First-principles data

| formula | space group | method | result |
|---|---|---|---|
| rhombohedral BaMgZn2 | #166 | PET-OMat-S (machine-learned potential) | elastic constant C44 5.95 GPa; Poisson's ratio (Hill average) 0.343 |
| tetragonal Zr2Ti2VN5 | #107 | PET-OMat-S (machine-learned potential) | elastic constant C44 104.2 GPa; Poisson's ratio (Hill average) 0.270; longitudinal speed of sound in a polycrystal 8.232 km/s; transverse speed of sound in a polycrystal 4.619 km/s; elastic Debye temperature 695.5 K |
| Fe5Pt2Pd2Ni | P4mm | SevenNet-0 (machine-learned potential) | elastic constant C44 79.81 GPa; Poisson's ratio (Hill average) 0.342; longitudinal speed of sound in a polycrystal 4.440 km/s; transverse speed of sound in a polycrystal 2.176 km/s; elastic Debye temperature 306.7 K |
| CsRbH2Br4 | I422 | r2SCAN | elastic constant C44 4.72 GPa; Poisson's ratio (Hill average) 0.303; longitudinal speed of sound in a polycrystal 2.349 km/s; transverse speed of sound in a polycrystal 1.249 km/s; elastic Debye temperature 129.5 K |